Computed values

Crystal, Space group, Case, Functional, Result
BaSrZrTiN₄, #99, -, DFT (r2SCAN), energy of formation -1.54 eV/atom
Y₂Pd, #139, (105) surface, DFT (r2SCAN), work function 3.14 eV
GaAl2N3, Cmc21, -, "a calculation of effective masses (r²SCAN on HSE06's structure, without spin-orbit coupling)", "density-of-states mass of the electrons 0.29 mₑ; density-of-states mass of the holes 1.64 mₑ; mean hole mass 1.14 mₑ; electrons' least distance to the next band, among the states near their edge 1.64 eV; electron mass in the lightest direction 0.29 mₑ; electron mass in the heaviest direction 0.30 mₑ"
Cd₂ZnBeS₄, #7, -, DFT (r2SCAN), net moment 0.00 μB/atom
MgGaAlTe₄, #82, -, r²SCAN+rVV10, bulk modulus 32 GPa
NbPd3Te, Pmmm, -, DFT (r2SCAN), energy of formation -0.40 eV/atom
ZnGaAl2SiN5, P21, (001) surface, DFT (r2SCAN), surface energy 2.14 J/m2
Ti₂₁W₂O₄₈, #38, -, r²SCAN+U, density 4.66 g/cm³